Calculated properties

Calculations on In3SbP2 [I-4m2] with DFT (r2SCAN) yield a Hill shear modulus of 28.80 GPa, a modulus of elasticity (Hill average) of 74.17 GPa, an elastic constant C11 of 105.0 GPa, an elastic constant C12 of 25.97 GPa, an elastic constant C13 of 45.46 GPa and an elastic constant C33 of 80.99 GPa.

Calculations on GaAlNAs [P2221] with PET-OMAD-S (machine-learned potential) yield a Hill shear modulus of 52.02 GPa, a modulus of elasticity (Hill average) of 134.0 GPa, a Poisson's ratio (Hill) of 0.288, a Vickers hardness (empirical model) of 7.855 GPa, a polycrystalline longitudinal elastic wave velocity v_l of 6.034 km s⁻¹ and a polycrystalline shear wave velocity of 3.294 km s⁻¹.

Calculations on PtPdSi2 [Pmn21] with PET-MAD-S 1.6 (machine-learned potential) yield a Hill shear modulus of 73.23 GPa, a modulus of elasticity (Hill average) of 190.9 GPa, a Poisson's ratio (Hill) of 0.304, a polycrystalline longitudinal elastic wave velocity v_l of 5.105 km s⁻¹, a polycrystalline shear wave velocity of 2.711 km s⁻¹ and an elastic Debye temperature θ_D of 366.5 K.

Calculations on Ti2VC2N [I4mm] with PET-MAD-S 1.6 (machine-learned potential) yield a Hill shear modulus of 164.3 GPa, a modulus of elasticity (Hill average) of 404.2 GPa, an elastic constant C11 of 460.4 GPa, an elastic constant C12 of 184.0 GPa, an elastic constant C13 of 108.1 GPa and an elastic constant C33 of 525.6 GPa.